Calculated properties

AgAu5Pd2 in #55, neutral palladium monovacancy, 32-atom cell, from the pure elements
functional: hybrid DFT (HSE06)
remark: doubtful: it includes the strain energy of another functional's geometry
formation energy: 1.10 eV

Ga4Cu3IrSr2 in #115, neutral native gallium interstitial, 30-atom cell, from the pure elements
functional: BEEF-vdW
remark: doubtful: it includes the strain energy of another functional's geometry
formation energy: 1.83 eV

Ga6Y2La in #162, neutral gallium monovacancy, 27-atom cell, from the pure elements
functional: DFT-LDA
remark: doubtful: it includes the strain energy of another functional's geometry
formation energy: 2.25 eV

NiRhScY in #216, neutral scandium-on-rhodium antisite defect, 32-atom cell, from the pure elements
functional: MACE-MPA-0 (machine-learned potential)
formation energy: 2.81 eV

MoVS3Se in Pmm2, neutral Cu interstitial, 24-atom cell, from the pure elements
functional: DFT (r2SCAN)
remark: doubtful: it includes the strain energy of another functional's geometry
formation energy: -0.44 eV

TaZr2S6, neutral sulfur monovacancy (next to 2 Ta and 1 Zr) in a sheet, 27-atom cell, from the pure elements
functional: DFT (r2SCAN)
formation energy: 2.63 eV

TiZr4HfSc2 in #123, neutral helium interstitial, 32-atom cell, from the pure elements
functional: SevenNet-0 (machine-learned potential)
formation energy: -1.15 eV

InSe2, neutral indium monovacancy in a sheet, 24-atom cell, In-rich
functional: DFT (r2SCAN)
formation energy: 4.06 eV